Formula, Symmetry, System, Theory, Remark, Result
PbTe, P63/mmc, -2% uniaxial strain along [0001], SCAN, -, ΔE vs. the undeformed cell 2.277 meV/atom; longitudinal stress in uniaxial tension (+) or compression (−) -0.991 GPa
L12 Pd3Sn, -, biaxially strained by -1% in the (001) plane, PBEsol, -, ΔE vs. the undeformed cell 2.210 meV/atom; direction-averaged in-plane stress σip (positive for tension) -2.232 GPa
rhombohedral Li4NCl, R-3m, biaxially strained by +3% in the (10-10) plane, WC, -, ΔE vs. the undeformed cell 5.784 meV/atom; direction-averaged in-plane stress σip (positive for tension) 2.481 GPa
Zr3SSe3Te2, P3m1, "+2.4% biaxial strain in the (0001) plane, other dimensions held", r2SCAN+D3(BJ), -, ΔE vs. the undeformed cell 10.37 meV/atom; direction-averaged in-plane stress σip (positive for tension) 2.514 GPa
Y2C electride, -, biaxially strained by +0.75% in the (10-10) plane, SevenNet-l3i5 (machine-learned potential), -, ΔE vs. the undeformed cell 1.005 meV/atom; direction-averaged in-plane stress σip (positive for tension) 0.914 GPa
anatase TiO2, I4_1/amd, biaxially strained by -1% in the (001) plane, PBEsol+U, -, ΔE vs. the undeformed cell 2.256 meV/atom; direction-averaged in-plane stress σip (positive for tension) -3.045 GPa
monoclinic Ba2Ge2AsP3, C2, under uniaxial strain of +0.8% in the [001] direction, r2SCAN, -, ΔE vs. the undeformed cell 0.390 meV/atom; longitudinal stress in uniaxial tension (+) or compression (−) 0.613 GPa
Na2SeS, P63mc, +1.6% biaxial strain in the (10-10) plane, PET-OMat-S (machine-learned potential), -, ΔE vs. the undeformed cell 1.487 meV/atom; direction-averaged in-plane stress σip (positive for tension) 0.611 GPa
tetragonal Cu2CdSnTe4, I-42m, biaxially strained by -1.2% in the (110) plane, BEEF-vdW, -, ΔE vs. the undeformed cell 2.070 meV/atom; direction-averaged in-plane stress σip (positive for tension) -0.839 GPa
TiNiZn5, P4/mmm, +2.4% biaxial strain in the (001) plane, r2SCAN, doubtful, ΔE vs. the undeformed cell 2.896 meV/atom
rhombohedral Sc3VRu4, R-3m, biaxially strained by +1.5% in the (0001) plane, PET-OMat-S (machine-learned potential), -, ΔE vs. the undeformed cell 4.582 meV/atom; direction-averaged in-plane stress σip (positive for tension) 3.090 GPa
trigonal TiSnPtS6, P3m1, biaxially strained by +0.8% in the (0001) plane, rev-vdW-DF2, -, ΔE vs. the undeformed cell 1.318 meV/atom; direction-averaged in-plane stress σip (positive for tension) 1.316 GPa
cubic Pb2AlNbO6, Fm-3m, under uniaxial strain of +2.4% in the [110] direction, SevenNet-0+D3(BJ) (machine-learned potential), -, ΔE vs. the undeformed cell 4.584 meV/atom; longitudinal stress in uniaxial tension (+) or compression (−) 4.964 GPa
hexagonal La2YScO6, P-6m2, under uniaxial strain of -1% in the [0001] direction, r2SCAN, -, ΔE vs. the undeformed cell 2.083 meV/atom; longitudinal stress in uniaxial tension (+) or compression (−) -3.229 GPa
hexagonal HfAuZn4, P6/mmm, under uniaxial strain of -1.6% in the [0001] direction, MACE-MPA-0 (machine-learned potential), -, ΔE vs. the undeformed cell 1.544 meV/atom; longitudinal stress in uniaxial tension (+) or compression (−) -1.940 GPa
orthorhombic SiO2, P2_12_12_1, biaxially strained by +0.5% in the (001) plane, MACE-MPA-0 (machine-learned potential), -, ΔE vs. the undeformed cell 0.128 meV/atom; direction-averaged in-plane stress σip (positive for tension) 0.255 GPa
Cu3CS4, I-42m, -1% uniaxial strain along [001], HSE06, -, ΔE vs. the undeformed cell 0.284 meV/atom; longitudinal stress in uniaxial tension (+) or compression (−) -0.690 GPa
Cr3Si-type Nb3Si, -, under uniaxial strain of +0.8% in the [001] direction, PET-OMat-S (machine-learned potential), -, ΔE vs. the undeformed cell 0.321 meV/atom; longitudinal stress in uniaxial tension (+) or compression (−) 0.788 GPa
triclinic C7H11NO5, P-1, "uniaxial strain ∥ [010]: +2%, transverse dimensions constant", rVV10, -, ΔE vs. the undeformed cell 0.251 meV/atom; longitudinal stress in uniaxial tension (+) or compression (−) 0.458 GPa
orthorhombic InAl7N2P6, Pmm2, under uniaxial strain of -1.2% in the [010] direction, r2SCAN-L, -, ΔE vs. the undeformed cell 1.333 meV/atom; longitudinal stress in uniaxial tension (+) or compression (−) -1.951 GPa
orthorhombic Sn6TeSe, Pmm2, biaxially strained by -1.6% in the (010) plane, PET-OMAD-S (machine-learned potential), -, ΔE vs. the undeformed cell 6.671 meV/atom; direction-averaged in-plane stress σip (positive for tension) -2.538 GPa
Co2C, Pnnm, -1.5% uniaxial strain along [100], PET-OMAD-S (machine-learned potential), -, ΔE vs. the undeformed cell 1.163 meV/atom; longitudinal stress in uniaxial tension (+) or compression (−) -2.789 GPa
tetragonal FePt2Ni, P4/mmm, under uniaxial strain of +0.5% in the [100] direction, MACE-MPA-0 (machine-learned potential), -, ΔE vs. the undeformed cell 0.212 meV/atom; longitudinal stress in uniaxial tension (+) or compression (−) 0.963 GPa
monoclinic Ti3Co2Ni, C2/c, under uniaxial strain of -0.75% in the [001] direction, MACE-MPA-0 (machine-learned potential), -, ΔE vs. the undeformed cell 0.418 meV/atom; longitudinal stress in uniaxial tension (+) or compression (−) -1.295 GPa